First-principles data

crystal, system, functional, result
"SiCl2/CoSi2(111) adsorption system, bare substrate with Si-Co-Si trilayer termination", "not dissociated, surface concentration 0.91E14 cm-2", r2SCAN+rVV10, "q_ads (Bader, net) 0.09 e; work function shift upon adsorption 0.00 eV"
C2 on CN-precovered Ru(0001) (3.9 CN/nm²), supercell area of 1.02 nm², rev-vdW-DF2, total net Bader charge summed over the adsorbate atoms -0.87 e; adsorbate-induced work function change 0.15 eV; largest harmonic frequency of the adsorbed species 1242 cm⁻¹